DFT results

Calculations on Sc-doped wurtzite GaN with Sc on 33.3% of cation sites ((0001) film with ε_xx = ε_yy = +1% in the film plane, one Ga32Sc16N48 SQS supercell, all dipoles reversed together via the layered hexagonal structure) with PBEsol yield a P_sp (half the switching charge along c) of 111.4 μC/cm2.
Calculations on the reaction HCOOH → O2CH* + H* (by O-H scission) on clean W(110) (lateral cell area 1.13 nm², under 10 Pa of gas) with transition-state theory on optB88-vdW//r2SCAN+rVV10 (remark: r2SCAN+rVV10 missed its lab check on sticking probabilities; with estimated vibrations) yield a lg(k/s⁻¹) for the reaction starting from the adsorbed state, 250 °C of 7.1.
With DD-r2SCAN, we obtain for Pt_Hf in ordered Hf0.5Zr0.5O2 (space group Pc) (total magnetization (μB): 0 for q = -2, 1 for q = -3, metastable minimum for q = -2) (remark: it has rearranged away from the named sites; one charge is never the lowest (negative U); from an extrapolated curve; such barriers missed their lab check, and real ones can be far lower) a classical e⁻ capture barrier (CCD curve crossing, q_initial = -2) of 0.00 eV.
Calculations on a C atom (in CO; bonded to O, and to 2 Si of the surface) of reacted CO (inserted into a surface Si-Si bond) on Si(100)-2×1 surface saturated with H–Si–Si–OH dimers, all oriented the same way within a row (surface concentration Γ = 0.85 nm⁻²) with r2SCAN on r2SCAN+rVV10 geometries (remark: other products may be lower; less sure, as electrons probably drifted into a level that the hole pulls down) yield a final-state Bader charge of C, including the core-hole charge of -0.67 e and a gain in QTAIM electron population of the adsorbate due to the core hole (exaggerates the charge transfer) of 0.79.
With binary-encounter-Bethe (BEB) theory on Hartree-Fock orbitals with an ωB97M-V threshold, we obtain for gaseous SnH (name: tin monohydride) (remark: not checked against measurements) an electron-impact ionisation rate coefficient for Maxwellian electrons at kT = 2 eV of 9.9e-16 m³/s, an electron-impact ionisation rate coefficient for Maxwellian electrons at kT = 3 eV of 4.8e-15 m³/s, an electron-impact ionisation rate coefficient for Maxwellian electrons at kT = 5 eV of 2e-14 m³/s and an electron-impact ionisation rate coefficient for Maxwellian electrons at kT = 10 eV of 6.7e-14 m³/s.
Calculations on Hf0.5Zr0.5O2 in the polar orthorhombic Pca2_1 structure with La replacing 3.12% and Gd replacing 3.12% of the cations, charge-balanced by vacancies on 1.56% of the O sites (zero stress, single Hf15Zr15LaGdO63 SQS, single domain, axis 1 ∥ long axis, axis 3 ∥ P (fluorite reference)) with LDA (remark: not checked against measurements) yield an elastic stiffness constant C44 of 86 GPa, an elastic stiffness constant C55 of 88 GPa and an elastic stiffness constant C66 of 120 GPa.
Calculations on N adatom on clean m-ZrO2(-111) (at an adsorbate coverage of 0.75 per square nanometre) with RPBE-D3//r2SCAN+rVV10 (remark: not checked against measurements; a bond of the surface opens) yield a ΔE_ads (negative means binding) of -2.25 eV and an E(adsorbate/surface) − E(surface) − ½E(N2) of 2.80 eV.
Calculations on monoclinic (P21/c) Hf0.5Zr0.5O2 with Ba on 3.12% of the cation sites and compensating vacancies on 1.56% of the O sites (clamped to the polar phase's (001) plane at 0% biaxial strain, in its own lowest orientation, one quasi-random Zr16Hf15BaO63 cell) with r2SCAN+rVV10 yield an average Bader charge per Ba atom of 1.53 e, an average Bader charge per Hf atom of 2.72 e, an average Bader charge per Zr atom of 2.68 e and an average Bader charge per O atom of -1.35 e.